DFT results

[r²SCAN+D3(BJ)] VTi2O5 [C2/c, monoclinic]: maximum spin magnetic moment on a single atom = 1.990 Bohr magnetons
[r2SCAN] TbSeO3Cl [Pnma, orthorhombic]: maximum spin magnetic moment on a single atom = 5.873 Bohr magnetons
[r²SCAN+rVV10] MnI4 [P-1, triclinic] (remark: doubtful: the moment doesn't fit the electron count, so bands are partly filled on this k-mesh): maximum spin magnetic moment on a single atom = 3.669 Bohr magnetons
[PBEsol] W6Mg12O29N [Cm, monoclinic]: maximum spin magnetic moment on a single atom = 0.526 Bohr magnetons